Calculated properties

DFT-r2SCAN run on Li3Se8Y3Zr [R-3m] finished: hole effective mass mh* in the (001) plane = 2.0 m_0, effective mass of holes in the c direction = 0.40 m_0
r²SCAN+rVV10 run on C26H26BrN3O3 [P1] finished: hole effective mass at 8 degrees from the crystallographic a direction = 10 m_0, effective mass of holes in a direction inclined at 15° to [1−1−1] = 27 m_0, effective mass of holes in a direction inclined at 19° to [01−1] = 41 m_0
r²SCAN+rVV10 run on K5CuO2S [P4/mmm] finished: hole effective mass mh* in the (001) plane = 3.5 m_0, effective mass of holes in the c direction = 21 m_0
DFT-r2SCAN run on rock-salt-derived Mg2N3Nb [C2/m] finished: mh* (∥ b) = 0.59 m_0, hole effective mass at 3 degrees from the crystallographic a direction = 0.63 m_0, effective hole mass along a direction tilted 3° from the normal to the a–b plane = 1.8 m_0
r²SCAN+rVV10 run on Cl6HgKSc [P-31c] finished: hole effective mass mh* in the (001) plane = 6.8 m_0
r²SCAN+rVV10 run on C15H13Br4NO4 [P-1] finished: hole effective mass at 6 degrees from the crystallographic a direction = 5.7 m_0, effective mass of holes in a direction inclined at 17° to [1−1−1] = 16 m_0, effective mass of holes in a direction inclined at 25° to [01−1] = 42 m_0
r²SCAN+rVV10 run on FeMnSe2 [P-4m2] finished: hole effective mass mh* in the (001) plane = 5.6 m_0, effective mass of holes in the c direction = 7.3 m_0
DFT-r2SCAN run on F4RbTl [Pbcm] finished: effective mass of holes in the c direction = 2.0 m_0, mh* (∥ b) = 4.3 m_0, hole effective mass along a = 8.2 m_0